Within RPBE//rev-vdW-DF2, the surface step CoCl₂* + SiH₃* → CoCl* + SiH₃Cl* on the silicon-terminated (111) face of CoSi₂ (remark: this method puts whole depositions too far uphill) is found to have a reaction energy (each species adsorbed separately) of 0.41 eV.
Within optB88-vdW//rev-vdW-DF2, SiH₂OCH(CH₂N(CH₃)₂)(CH₃)* → dmap* + SiH₂* on Cu(111) (dmap: 1-dimethylamino-2-propoxide) (remark: not checked against measurements) is found to have a reaction energy (each species adsorbed separately) of 0.76 eV.
Within optB88-vdW//r²SCAN+rVV10, the reaction RuO4 → RuO3* + O* at a full inhibitor layer of 3-hexyne (bound by hexyne → C6H9* + ½ H2; 3.2 per nm²) on bare Ru(0001) (1.57 nm² cell) (remark: not checked against measurements) is found to have a reaction energy (from the separated reactants to the adsorbed products) of -3.31 eV.
Within r²SCAN+rVV10//rev-vdW-DF2, MoO₂(NH)Cl* → MoO₂NCl* + H* on the Mo/N-terminated β-Mo₂N(001) surface (remark: this method puts whole depositions too far uphill; the program warned about an electronic state) is found to have a reaction energy (each species adsorbed separately) of 0.34 eV.
The etch step (*Si)SiH2F → *SiH + SiHF(g) (SiHF leaving) on Si(111) with one H bonded to every outermost Si atom (cell area 1.15 nm²) was studied in r²SCAN+rVV10 (remark: this method missed its lab check on desorption), where its reaction energy (to the separated products) equals 2.55 eV.
Within HSE06-D3(BJ)//r²SCAN+rVV10, the reaction O-H* + Hf(NEtMe)4 → O-Hf(NEtMe)3* + HNEtMe (first ligand exchange) on alpha-cristobalite SiO₂ (101) surface, single silanol coverage 4.9 /nm² (surface supercell of 1.63 nm²) (remark: not checked against measurements; other bonds change too) is found to have a reaction energy (from the separated reactants to the separated products) of -2.67 eV, a reaction energy (from the separated reactants to the adsorbed products, before desorption) of -2.97 eV and a desorption energy of the gaseous product of 0.30 eV.
Within rev-vdW-DF2//r²SCAN+rVV10, the reaction aniline → NHPh* + H* (by N-H scission) on bare W(110) (1.13 nm² cell) (remark: not checked against measurements) is found to have a reaction energy (from the separated reactants to the adsorbed products, with the surface annealed) of -3.40 eV.
the reaction Al(CH3CH(CH2)CH3)3I* → Al(CH3CH(CH2)CH3)3* + I* on Al/Sc-terminated Al3Sc(111) was studied in r²SCAN+rVV10//rev-vdW-DF2 (remark: this method puts whole depositions too far uphill; an adsorbate has partly split), where its reaction energy (each species adsorbed separately) equals -0.44 eV.